{"compound": "ordered Ba₀.₅Ca₀.₅TiO₃", "space_group": "P4/mmm", "system": "-0.75% isotropic strain within the (001) plane", "method": "DFT (PBEsol)", "energy relative to the unstrained cell [meV/atom]": 1.790, "mean in-plane stress, positive in tension [GPa]": -2.974}
{"compound": "CuAu-ordered In₀.₅Ga₀.₅Sb", "system": "+1% isotropic strain within the (001) plane", "method": "DFT-LDA", "energy relative to the unstrained cell [meV/atom]": 1.107, "mean in-plane stress, positive in tension [GPa]": 0.701}